First-principles data

Formula & Space group & System & Method & Remark & Lowest q = 0 optical phonon frequency ν$_{opt}$ (minus sign if imaginary) [cm-1] \\
\hline
InGaPAs & P$\bar{4}$m2, No. 115 & - & PET-MAD-S 1.6 (machine-learned potential) & - & 51.81 \\
Pb$_2$HfSnO$_6$ & P4/mmm, No. 123 & - & SevenNet-0 (machine-learned potential) & - & -109.3 \\
W$_2$MoS$_6$ & P3m1, No. 156 & -3% biaxial strain in the (0001) plane & PET-MAD-S 1.6+D3(BJ) (machine-learned potential) & - & 16.77 \\
CsN$_2$ & I4/mmm, No. 139 & on the lattice of CsO2 & PBEsol & - & 202.0 \\
BiSbS$_3$ & - & 2D form & PBE & - & 40.28 \\
Hf$_3$Si$_3$N$_8$ & R$\bar{3}$m, No. 166 & - & PET-OMAD-S (machine-learned potential) & - & -36.85 \\
Hg$_2$SSe & P$\bar{4}$m2, No. 115 & -0.5% uniaxial strain along [001] & Stillinger-Weber (force field) & - & 69.81 \\
cooperite (platinum monosulfide) & - & +1.8% shear strain between [110] and [001] & PET-OMAD-S (machine-learned potential) & - & 103.8 \\
SnGeO$_4$ & Cmmm, No. 65 & -2% biaxial strain in the (001) plane & PBE & doubtful & 109.1 \\
In$_2$AlP$_2$As & I$\bar{4}$m2, No. 119 & - & LDA & - & 55.30 \\
MnCoB$_8$ & P2/m, No. 10 & - & SevenNet-l3i5 (machine-learned potential) & - & 141.6 \\
InLiO & P4/mmm & +0.5% biaxial strain in the (001) plane & r2SCAN & - & 86.77 \\
HfSnO$_4$ & Cmmm, No. 65 & +1.5% shear strain between [010] and [001] & PBE & - & 115.8 \\
Fe$_2$CoPdB$_2$ & Pma2, No. 28 & - & PET-OMat-S (machine-learned potential) & - & -161.4 \\
In$_3$PAs$_2$ & Pmm2, No. 25 & +1% biaxial strain in the (001) plane & MACE-MPA-0 (machine-learned potential) & - & 39.86 \\
trigonal Te & P3121 & - & r²SCAN+D3(BJ) & - & 89.23 \\